Calculated properties

Compound  System  Method  Mean bond length d_B–As from the defect B to its 4 nearest As atoms (64-atom host supercell, 1×1×1 k-mesh) [angstrom]
zincblende gallium arsenide  B-Zn pair (B(Ga)–Zn(Ga)), charge -1, Cs symmetry  PBEsol at r2SCAN's lattice  2.166